When the (211) surface of La7YAl8O24 (Pm-3m) is calculated with r²SCAN, the surface energy is 2.07 J/m2. We ran r2SCAN+rVV10 on the (211) surface of MgSnAsP (I212121) and found that its surface energy is 0.90 J/m2.